{"compound": "bismuthyl iodide (BiOI)", "space_group": "C2/m, #12", "system": "gap: HSE06, wavelength: 589, thickness: 500", "method": "an independent-particle absorption spectrum (r2SCAN+D4, shifted to HSE06's gap)", "calculated absorption onset offset E_onset − Eg [eV]": 0.31, "polarization-dependent absorption edge shift [eV]": 0.58, "linear absorption coefficient at a wavelength of 589 nm [per μm]": 0.00, "photovoltaic efficiency limit for an absorber thickness of 500 nm [%]": 11.1, "refractive index at a wavelength of 589 nm": 2.76, "birefringence at 589 nm": 0.873}
{"compound": "Au1 Cl3 K1", "space_group": "C2/m, #12", "method": "an independent-particle absorption spectrum (r2SCAN+rVV10, shifted to HSE06's gap)", "calculated absorption onset offset E_onset − Eg [eV]": 0.04}
{"compound": "potassium aluminate (KAlO2)", "space_group": "P41212, #92", "system": "gap: HSE06, wavelength: 589, thickness: 500", "expt.": "KAlO2 (cubic, Fd-3m): refractive index = 1.603 (single crystal, at 589 nm)", "method": "an independent-particle absorption spectrum (r2SCAN+rVV10, shifted to HSE06's gap)", "calculated absorption onset offset E_onset − Eg [eV]": 1.07, "refractive index at a wavelength of 589 nm": 1.60, "birefringence at 589 nm": 0.002}
{"compound": "Na3Br3(ClO2)2", "space_group": "C2/m", "system": "gap: HSE06, wavelength: 589, thickness: 500", "method": "an independent-particle absorption spectrum (r2SCAN, shifted to HSE06's gap)", "calculated absorption onset offset E_onset − Eg [eV]": 0.00, "polarization-dependent absorption edge shift [eV]": 0.14, "linear absorption coefficient at a wavelength of 589 nm [per μm]": 0.00, "photovoltaic efficiency limit for an absorber thickness of 500 nm [%]": 2.7, "refractive index at a wavelength of 589 nm": 1.96, "birefringence at 589 nm": 0.777}
{"compound": "N1 Na1 O1 Ti1", "space_group": "Pmmn, #59", "system": "gap: HSE06, wavelength: 589, thickness: 500", "method": "an independent-particle absorption spectrum (r2SCAN, shifted to HSE06's gap)", "calculated absorption onset offset E_onset − Eg [eV]": 0.00, "polarization-dependent absorption edge shift [eV]": 2.60, "linear absorption coefficient at a wavelength of 589 nm [per μm]": 6.49, "photovoltaic efficiency limit for an absorber thickness of 500 nm [%]": 32.2}
{"compound": "potassium stannate (K2SnO3)", "space_group": "Pnma, #62", "system": "gap: HSE06, wavelength: 589, thickness: 500", "method": "an independent-particle absorption spectrum (r2SCAN, shifted to HSE06's gap)", "calculated absorption onset offset E_onset − Eg [eV]": 0.15, "refractive index at a wavelength of 589 nm": 1.75, "birefringence at 589 nm": 0.039}
{"compound": "As2 Li2 Sr2 Te1", "space_group": "R-3m, #166", "system": "gap: own, wavelength: 589, thickness: 500", "method": "DFT-PBE", "calculated absorption onset offset E_onset − Eg [eV]": 0.69, "calculated Kane parameter Ep for the transition across the lowest direct bandgap [eV]": 0.56, "polarization-dependent absorption edge shift [eV]": 0.11, "linear absorption coefficient at a wavelength of 589 nm [per μm]": 11.50, "photovoltaic efficiency limit for an absorber thickness of 500 nm [%]": 1.5}
{"compound": "PbHg2Br3Cl3", "space_group": "R3", "system": "gap: HSE06, wavelength: 589, thickness: 500", "method": "an independent-particle absorption spectrum (r2SCAN+rVV10, shifted to HSE06's gap)", "calculated absorption onset offset E_onset − Eg [eV]": 0.34, "polarization-dependent absorption edge shift [eV]": 0.11, "linear absorption coefficient at a wavelength of 589 nm [per μm]": 0.00, "photovoltaic efficiency limit for an absorber thickness of 500 nm [%]": 12.5, "refractive index at a wavelength of 589 nm": 2.38, "birefringence at 589 nm": 0.055}
{"compound": "K1 O2 Sb1", "space_group": "C2/c, #15", "system": "gap: HSE06, wavelength: 589, thickness: 500", "method": "an independent-particle absorption spectrum (r2SCAN, shifted to HSE06's gap)", "calculated absorption onset offset E_onset − Eg [eV]": 0.60, "polarization-dependent absorption edge shift [eV]": 0.76, "linear absorption coefficient at a wavelength of 589 nm [per μm]": 0.00, "photovoltaic efficiency limit for an absorber thickness of 500 nm [%]": 2.8, "refractive index at a wavelength of 589 nm": 2.02, "birefringence at 589 nm": 0.219}
{"compound": "NaLaSn2S4", "space_group": "I-4m2", "system": "gap: own, wavelength: 589, thickness: 500", "method": "an independent-particle absorption spectrum (r2SCAN, shifted to r2SCAN+rVV10's gap)", "calculated absorption onset offset E_onset − Eg [eV]": 0.15, "polarization-dependent absorption edge shift [eV]": 1.05, "linear absorption coefficient at a wavelength of 589 nm [per μm]": 28.83, "photovoltaic efficiency limit for an absorber thickness of 500 nm [%]": 8.7, "refractive index at a wavelength of 589 nm": 3.73, "birefringence at 589 nm": 0.396}
{"compound": "Ca3 Ga4 Mo1 O12", "space_group": "Ia-3, #206", "system": "gap: HSE06, wavelength: 589, thickness: 500", "method": "an independent-particle absorption spectrum (r2SCAN, shifted to HSE06's gap)", "calculated absorption onset offset E_onset − Eg [eV]": 0.07, "refractive index at a wavelength of 589 nm": 2.15, "birefringence at 589 nm": 0.000}
{"compound": "Be1 Mo1 N4 Sr2", "space_group": "I-4, #82", "system": "gap: HSE06, wavelength: 589, thickness: 500", "method": "an independent-particle absorption spectrum (PBE, shifted to HSE06's gap)", "calculated absorption onset offset E_onset − Eg [eV]": 0.04, "polarization-dependent absorption edge shift [eV]": 0.32, "linear absorption coefficient at a wavelength of 589 nm [per μm]": 0.00, "photovoltaic efficiency limit for an absorber thickness of 500 nm [%]": 2.7, "νd": 12.8}
{"compound": "Ga1 I1 Te1", "space_group": "Pnnm, #58", "system": "gap: own, wavelength: 2000, thickness: 500", "method": "r2SCAN+rVV10", "calculated absorption onset offset E_onset − Eg [eV]": 0.16, "calculated Kane parameter Ep for the transition across the lowest direct bandgap [eV]": 0.00, "polarization-dependent absorption edge shift [eV]": 0.26, "linear absorption coefficient at a wavelength of 2000 nm [per μm]": 0.00, "photovoltaic efficiency limit for an absorber thickness of 500 nm [%]": 20.4, "refractive index at a wavelength of 2000 nm": 2.76}
{"compound": "Tl2Te3", "space_group": "C2/c", "system": "gap: own, wavelength: 589, thickness: 500", "method": "r2SCAN+rVV10", "calculated absorption onset offset E_onset − Eg [eV]": 0.22, "calculated Kane parameter Ep for the transition across the lowest direct bandgap [eV]": 2.50, "polarization-dependent absorption edge shift [eV]": 0.37, "linear absorption coefficient at a wavelength of 589 nm [per μm]": 67.27, "photovoltaic efficiency limit for an absorber thickness of 500 nm [%]": 19.2, "refractive index at a wavelength of 589 nm": 4.59}
{"compound": "Hg1 K1 S3 Sc1", "space_group": "P21/m, #11", "system": "gap: HSE06, wavelength: 589, thickness: 500", "method": "an independent-particle absorption spectrum (r2SCAN+rVV10, shifted to HSE06's gap)", "calculated absorption onset offset E_onset − Eg [eV]": 0.51, "polarization-dependent absorption edge shift [eV]": 0.18}
{"compound": "anatase (titania)", "method": "an independent-particle absorption spectrum (r2SCAN, shifted to G0W0's gap)", "calculated absorption onset offset E_onset − Eg [eV]": 0.34}
{"compound": "hexagonal lanthanum oxysulfide", "space_group": "P-3m1, #164", "system": "gap: HSE06, wavelength: 532, thickness: 500", "expt.": "refractive index = 2.21", "method": "an independent-particle absorption spectrum (r2SCAN+rVV10, shifted to HSE06's gap)", "calculated absorption onset offset E_onset − Eg [eV]": 0.53, "refractive index at a wavelength of 532 nm": 2.24, "birefringence at 532 nm": 0.015}
{"compound": "Ag1 Ba2 P1 S1", "space_group": "P63/mmc, #194", "system": "gap: HSE06, wavelength: 589, thickness: 500", "method": "an independent-particle absorption spectrum (r2SCAN, shifted to HSE06's gap)", "calculated absorption onset offset E_onset − Eg [eV]": 0.35, "polarization-dependent absorption edge shift [eV]": 0.73, "linear absorption coefficient at a wavelength of 589 nm [per μm]": 7.74, "photovoltaic efficiency limit for an absorber thickness of 500 nm [%]": 22.3}
{"compound": "La1 Se4 Tl1", "space_group": "P4/n, #85", "system": "gap: HSE06, wavelength: 589, thickness: 500", "method": "an independent-particle absorption spectrum (r2SCAN, shifted to HSE06's gap)", "calculated absorption onset offset E_onset − Eg [eV]": 0.73, "polarization-dependent absorption edge shift [eV]": 0.08, "linear absorption coefficient at a wavelength of 589 nm [per μm]": 0.00, "photovoltaic efficiency limit for an absorber thickness of 500 nm [%]": 11.0, "refractive index at a wavelength of 589 nm": 3.27, "birefringence at 589 nm": 0.445}
{"compound": "K2 Pd3 Te4", "space_group": "R-3m, #166", "system": "gap: HSE06, wavelength: 589, thickness: 500", "method": "an independent-particle absorption spectrum (r2SCAN+rVV10, shifted to HSE06's gap)", "calculated absorption onset offset E_onset − Eg [eV]": 0.68, "polarization-dependent absorption edge shift [eV]": 0.62, "linear absorption coefficient at a wavelength of 589 nm [per μm]": 28.12, "photovoltaic efficiency limit for an absorber thickness of 500 nm [%]": 17.4, "refractive index at a wavelength of 589 nm": 3.37, "birefringence at 589 nm": 1.212}
{"compound": "Cl1 I2 Sb1", "space_group": "Immm, #71", "system": "gap: HSE06, wavelength: 589, thickness: 500", "method": "an independent-particle absorption spectrum (r2SCAN, shifted to HSE06's gap)", "calculated absorption onset offset E_onset − Eg [eV]": 0.21, "polarization-dependent absorption edge shift [eV]": 0.11, "photovoltaic efficiency limit for an absorber thickness of 500 nm [%]": 25.5, "birefringence at 589 nm": 1.936}
{"compound": "cesium dibromochloride (CsBr2Cl)", "space_group": "P2/m, #10", "system": "gap: HSE06, wavelength: 589, thickness: 500", "method": "an independent-particle absorption spectrum (r2SCAN+rVV10, shifted to HSE06's gap)", "calculated absorption onset offset E_onset − Eg [eV]": 0.22, "refractive index at a wavelength of 589 nm": 2.23, "birefringence at 589 nm": 0.968}
{"compound": "B1 O3 Sb1", "space_group": "P21, #4", "system": "gap: HSE06, wavelength: 589, thickness: 500", "method": "an independent-particle absorption spectrum (r2SCAN, shifted to HSE06's gap)", "calculated absorption onset offset E_onset − Eg [eV]": 0.06, "polarization-dependent absorption edge shift [eV]": 0.38, "linear absorption coefficient at a wavelength of 589 nm [per μm]": 0.00, "photovoltaic efficiency limit for an absorber thickness of 500 nm [%]": 0.0, "refractive index at a wavelength of 589 nm": 1.96, "birefringence at 589 nm": 0.221}
{"compound": "S1 Se1 Th1", "space_group": "Pnma, #62", "system": "gap: HSE06, wavelength: 589, thickness: 500", "method": "an independent-particle absorption spectrum (r2SCAN, shifted to HSE06's gap)", "calculated absorption onset offset E_onset − Eg [eV]": 1.09, "polarization-dependent absorption edge shift [eV]": 0.21, "linear absorption coefficient at a wavelength of 589 nm [per μm]": 0.09, "photovoltaic efficiency limit for an absorber thickness of 500 nm [%]": 8.0, "refractive index at a wavelength of 589 nm": 3.30, "birefringence at 589 nm": 0.101}